zinc-blende AlAs [No. 216] by PBEsol -> As–Al distance to the 4 nearest Al neighbors 2.46 Å, longitudinal force constant Φ_L(As–Al) for the 4 Al atoms nearest to As 5.8 eV/Å²
wurtzite AlN, As_N defect, charge state +1, 1 unpaired electron by r2SCAN -> As–Al distance to the 3 nearest Al neighbors 2.26 Å, longitudinal force constant Φ_L(As–Al) for the 3 Al atoms nearest to As 12.2 eV/Å², 4th shortest As–Al interatomic distance 2.45 Å, As–Al stretching force constant for the 4th nearest Al atom 4.8 eV/Å²